Compound & Space group & Theory & Remark & Enthalpy of formation [eV atom⁻¹] \\
\hline
VWRhAu & Pmmm & r2SCAN meta-GGA & - & -0.01 \\
AgCu2AsTe4 & I-42m & rev-vdW-DF2 & - & 0.05 \\
Ni5Ge & Cmmm & HSE06 hybrid DFT & doubtful & -0.20 \\
HfTaNbAu & F-43m & RPA@r2SCAN & - & -0.04 \\
CuTaN2 & P4/mmm & GGA-PBEsol & - & -0.39 \\
In3GaAl3Sb7 & R3m & GGA-PBEsol & - & -0.08 \\
AgF2H & P63/mmc & GGA-PBEsol & - & -1.27 \\
CoCu2Al3 & C2/m & GGA-PBEsol & - & -0.35 \\